Simulation summary

Q: What does r2SCAN meta-GGA give for Ba2Cu3FO6Y in Pmmm, No. 47 (remark: has imaginary modes)?
A: The phonon ω_min (imaginary modes negative) is -38 cm^-1, the highest lattice vibrational frequency is 663 cm^-1 and the maximum longitudinal phonon frequency at the Gamma point is 663 cm^-1.

Q: What does r2SCAN meta-GGA give for NaO6Sr3Ta in R-3c, No. 167 (600 K)?
A: The median mean free path (MFP) of heat-conducting phonons is 14 nm, the median group velocity of heat-carrying phonons is 2.9 km s⁻¹ and the median lifetime of the phonons responsible for heat conduction is 3.9 ps.

Task: estimate the r2SCAN+U result for MnO6Sn2Zn in R3, No. 146.
Answer: avg. on-site spring constant k of Zn 115 N/m, avg. on-site spring constant k of Mn 138 N/m, avg. on-site spring constant k of Sn 424 N/m and avg. on-site spring constant k of O 202 N/m

Q: What does r2SCAN + SOC give for holes in BiCl2CuS in Cmcm, No. 63 (remark: The undoped crystal's own electrons and holes change the coefficient by 10 μV/K or more up to 10¹⁹ per cm³ at 600 K and up to 10²⁰ at 900 K, and the second set's often at heavier doping and lower temperature too. Those values, of which some even have their sign reversed, hang on the gap, and on giving electrons and holes the same relaxation time. r2SCAN usually makes a gap too narrow. HSE06 gives these bands a gap of 1.26 eV)?
A: The thermopower at 600 K for a doping level of 1e+18 cm⁻³ is -135 μV K⁻¹, the thermopower at 600 K for a doping level of 1e+19 cm⁻³ is 299 μV K⁻¹, the thermopower at 600 K for a doping level of 1e+20 cm⁻³ is 355 μV K⁻¹ and the thermopower at 600 K for a doping level of 1e+21 cm⁻³ is 167 μV K⁻¹.

Q: What does r2SCAN meta-GGA give for Ca6GeO8 in Fm-3m, No. 225 (600 K)?
A: The percentage ratio of third-order to harmonic forces under classical thermal sampling is 22, the four-phonon share of heat-carrying phonon scattering in per cent is 7 and the percentage of lattice thermal conductivity from wave-like tunnelling is 16.

Q: What does r2SCAN + SOC give for O12PtSr4Ti3 in P4/m, No. 83 (remark: The undoped crystal's own electrons and holes change the coefficient by 10 μV/K or more up to 10¹⁸ per cm³ at 900 K, and the second set's often at heavier doping and lower temperature too. Those values hang on the gap, and on giving electrons and holes the same relaxation time. r2SCAN usually makes a gap too narrow. HSE06 gives these bands a gap of 2.66 eV)?
A: The Seebeck coefficient at zero doping and 900 K with 1/τ(E) ∝ DOS(E) is -824 μV K⁻¹.

Task: estimate the HSE06 + SOC result for Mg2P2Zn in P3m1, No. 156.
Answer: 900 K intrinsic carrier concentration 3.5e+15 cm⁻³

Q: What does HSE06 + SOC give for electrons in Ba2ZrTiO6 in Fm-3m?
A: The thermopower at 900 K for a doping level of 1e+18 cm⁻³ is -751 μV K⁻¹, the thermopower at 900 K for a doping level of 1e+19 cm⁻³ is -553 μV K⁻¹, the thermopower at 900 K for a doping level of 1e+20 cm⁻³ is -356 μV K⁻¹ and the thermopower at 900 K for a doping level of 1e+21 cm⁻³ is -169 μV K⁻¹.